We ran DFT-HSE06 on Hg_Si in 4H-silicon carbide (P6₃mc) (lowest formation energy configuration for each q) (remark: not checked against measurements) and found that its minimum eigenvalue of the elastic dipole tensor P(q = -1), electron chemical potential at the VBM (positive for a defect that expands the host) is 10.2 eV, its median eigenvalue of Pij for q = -1 and EF = Ev (positive = lattice expansion) is 17.2 eV and its highest elastic dipole principal value for the defect with charge -1, Fermi level at the top of the valence band (expansion positive) is 22.1 eV.